DFT-HSE06 predicts that Cu4 Lu1 O32 Rh3 S8 (space group #12) has an E_form of -1.31 eV atom⁻¹.
r2SCAN+rVV10 gives a (103)-oriented surface of ordered Mg0.25Cd0.25Zn0.5Te (space group #82) a γ_surf of 0.57 J m⁻².
r2SCAN+rVV10 gives Ag16 Os1 S8 Se16 Sn7 (space group #6) an E_form of -0.22 eV atom⁻¹.
DFT-HSE06 predicts that Ho1 In1 S2 (space group #166) (remark: 4f levels left out) has a computed bandgap of 1.45 eV.
DFT-PBEsol predicts that Y2Hf2N3 (space group R-3m) has an atomic volume of 14.7 Å³/atom.
DFT-r2SCAN predicts that Hf1 Mg6 S8 (space group #225) has an E_form of -1.70 eV atom⁻¹.
DFT-r2SCAN gives Rh8 Ti1 (space group #139) a crystal density of 11.60 g/cm³, an E_compound − E_competing phases of 41 meV per atom, a cohesive energy per atom of 5.63 eV atom⁻¹ and a DOS at E_F of 1.06 per eV per atom.
DFT-r2SCAN predicts that β-Zr2N2S has a crystal density of 5.52 g/cm³, an E_compound − E_competing phases of -181 meV per atom and a cohesive energy per atom of 6.75 eV atom⁻¹.
DFT-r2SCAN predicts that Ir1 Re5 Ti6 (space group #71) has a B_0 of 245 GPa.
the study of doping limits (r2SCAN, against HSE06's band edges) predicts that neodymium tin oxide (space group #227) has an n-type Fermi-level pinning position below the conduction band edge of 0.03 eV and a lowest Fermi level attainable by p-type doping, referenced to the VBM of 1.01 eV.
r2SCAN+rVV10 gives Mg1 O4 Te1 (space group #13) a particle elongation (Gibbs–Wulff construction) of 1.37, a Wulff shape flatness of 1.08, a relative area of the most exposed facet family in the Wulff construction of 35 %, an average surface energy of the equilibrium crystal shape of 1.32 J m⁻², a formation energy at a particle size of 5 nm of -1.728 eV atom⁻¹ and a sphericity of the Wulff shape of 0.92.
DFT-r2SCAN gives Cu16MnMo7O32 (space group P1) a maximum local magnetic moment of 1.57 μB, a magnetization of 0.02 T and a ferromagnetic stabilization energy relative to the lowest competing magnetic order of 6 meV per magnetic atom.
DFT-r2SCAN predicts that Ni12 Pt2 Si7 (space group #174) has an E_form of -0.51 eV atom⁻¹.
DFT-r2SCAN predicts that interstitial F in ZrTiN2 (space group R-3m) has an interstitial fluorine binding energy of -0.62 eV, a volume change on inserting one F atom of 12.5 Å^3 and a F-induced change in net cell magnetic moment (one atom added) of 0.00 μB.
r2SCAN+U+rVV10 predicts that O12 W2 Y5 (space group #12) has a shear modulus of elasticity of 80 GPa and a modulus of elasticity in tension of 208 GPa.
DFT-r2SCAN gives Sc2ZrOs2Cd (space group P4/mmm) an E_form of -0.53 eV atom⁻¹.
r2SCAN, with faces that a learned potential relaxed and DFT didn't predicts that ordered Hf0.75Zr2.25O (space group #155) (face: (0 0 1)) has an energy of formation of a 5 nm nanocrystal based on surface slabs optimised with an ML potential instead of DFT of -1.211 eV atom⁻¹.
r2SCAN+rVV10 gives ordered TiGe0.25Si1.75 (space group #2) a net magnetization of 0.00 μB/atom.
r2SCANh predicts that Mn1 O16 Sn7 (space group #148) (remark: the magnetic order is undecided) has a maximum local magnetic moment of 2.71 μB, a magnetization of 0.14 T and a ferromagnetic stabilization energy relative to the lowest competing magnetic order of 0.0 meV per magnetic atom.
DFT-r2SCAN gives the (10-12) surface of LaPd5 (space group P6/mmm) a γ_surf of 1.57 J m⁻².
r2SCAN+U ΔSCF, scaled to measurement gives olivine-type calcium thiosilicate an estimated lowest 4f→5d absorption energy of Ce³⁺ of 2.62 eV.
DFT (LDA) gives L10 TiGa an E_form of -0.54 eV atom⁻¹.
DFT-r2SCAN gives the (201) surface of Tb3InS (space group Pnma) a ΔE_ads of undissociated NH3 at the r²SCAN level of -1.18 eV.
DFT-r2SCAN gives a (11-1)-oriented surface of kyawthuite (bismuth antimonate) a γ_surf of 0.82 J m⁻².
r2SCAN, against HSE06's band edges gives Sn on Ta's site in SnTa2O6 (space group C2/c) an acceptor level position above E_v of 0.62 eV and a min(E_T − E_V, E_C − E_T) for the deepest defect level of 0.62 eV.
DFT-r2SCAN gives a (100)-oriented surface of Ca1 Si1 Sr1 (space group #62) a γ_surf of 0.69 J m⁻².
DFT-r2SCAN predicts that InSbO4 (space group P2/c) (no spin) has an E_form of -1.71 eV atom⁻¹.
DFT-r2SCAN predicts that a (011)-oriented surface of Hf4 N5 Sc1 (space group #71) has a γ_surf of 2.06 J m⁻².
the study of doping limits (r2SCAN, against HSE06's band edges) gives tetraboron carbide (space group #8) an n-type Fermi-level pinning position below the conduction band edge of 2.33 eV, a lowest Fermi level attainable by p-type doping, referenced to the VBM of -0.58 eV and a minimum of the electron and hole doping limits of -0.58 eV.
r2SCAN+rVV10 predicts that C1 In6 Sc3 Te18 Zr6 (space group #8) (no spin) has a crystal density of 5.91 g/cm³, a cohesive energy per atom of 4.25 eV atom⁻¹ and a DOS at E_F of 0.308 per eV per atom.
derived from HSE06, and from the study of self-trapping (r2SCAN, with the carrier's self-interaction removed), with any spin-orbit correction predicts that Cs2TiO3 (space group Cmcm) has a computed bandgap with any SOC correction, minus the depth of the electron polaron level of 3.70 eV.
DFT-r2SCAN gives AgCuCdSiS4 (space group Pc) an atomic volume of 20.6 Å³/atom.